## InAl7As8 (Pmm2), Pb substituting for In, 1 in 4
PET-OMat-S (machine-learned potential) results
substitution energy E$_{sub}$: 1.12 eV

## CrMn2Si (Fm-3m), Co substituting for Mn, 1 in 16
DFT-HSE06 results
substitution energy E$_{sub}$: -1.03 eV

## Sn7Ge2Si5 (Imm2), In substituting for Sn (site 6 of 7), 1 in 14
DFT-HSE06 results
remark: doubtful: it includes the strain energy of another functional's geometry
substitution energy E$_{sub}$: 0.13 eV

## Ta3Nb3AsP5 (P1), Ti substituting for Ta (next to 4 As and 2 P), 1 in 12
rev-vdW-DF2 results
remark: doubtful: it includes the strain energy of another functional's geometry
substitution energy E$_{sub}$: -0.51 eV

## Sr2Pt3Zn4In (C222), Cd substituting for Zn (site 1 of 3), 1 in 12
PET-OMat-S (machine-learned potential) results
substitution energy E$_{sub}$: 0.44 eV

## tetragonal Pt$_{3}$Al (P4/mbm), Sb at the Al position (Sb$_{\mathrm{Al}}$), 1 in 8
optB88-vdW results
remark: doubtful: it includes the strain energy of another functional's geometry
substitution energy E$_{sub}$: 2.48 eV

## orthorhombic PtIn$_{5}$ (Fmmm), Sn at the In position (Sn$_{\mathrm{In}}$) (site 2 of 3), 1 in 20
AM05 results
remark: doubtful: it includes the strain energy of another functional's geometry
substitution energy E$_{sub}$: 0.17 eV

## monoclinic Hf$_{2}$STe$_{3}$ (Pm), Sb at the Te position (Sb$_{\mathrm{Te}}$) (site 2 of 3), 1 in 12
PET-OMat-S (machine-learned potential) results
remark: doubtful: it includes the strain energy of another functional's geometry
substitution energy E$_{sub}$: 1.43 eV

## Ti2C (I41/amd), K substituting for Ti, 1 in 16
DFT-HSE06 results
remark: doubtful: it includes the strain energy of another functional's geometry
substitution energy E$_{sub}$: 6.59 eV

## orthorhombic Zr$_{2}$AuB$_{2}$ (Cmmm), Hf at the Zr position (Hf$_{\mathrm{Zr}}$), 1 in 12
r2SCAN+D3(BJ)-ATM results
substitution energy E$_{sub}$: 0.07 eV

## Ta3WS6Te2 (P1), Se substituting for S (next to 2 Ta and 1 W), 1 in 24
rVV10 results
substitution energy E$_{sub}$: 0.60 eV

## V4AlSe8 (F-43m), Ti substituting for V, 1 in 8
DFT-HSE06 results
remark: doubtful: it includes the strain energy of another functional's geometry
substitution energy E$_{sub}$: -2.45 eV

## CdHg3Te4 (P-4m2), Al substituting for Hg (site 2 of 2), 1 in 12
DFT-r2SCAN results
substitution energy E$_{sub}$: -0.18 eV

## orthorhombic Ge$_{3}$Si (Pmc2$_{1}$), Al at the Ge position (Al$_{\mathrm{Ge}}$) (site 3 of 3), 1 in 24
DFT-HSE06 results
remark: doubtful: it includes the strain energy of another functional's geometry
substitution energy E$_{sub}$: 0.63 eV

## tetragonal CsAuH$_{3}$ (I4/mmm), Rb at the Cs position (Rb$_{\mathrm{Cs}}$), 1 in 6
PET-OMat-S (machine-learned potential) results
substitution energy E$_{sub}$: 0.12 eV

## TaW3S7Te (P1), Br substituting for S (site 3 of 7), 1 in 14
DFT (LDA) results
remark: doubtful: it includes the strain energy of another functional's geometry
substitution energy E$_{sub}$: 0.07 eV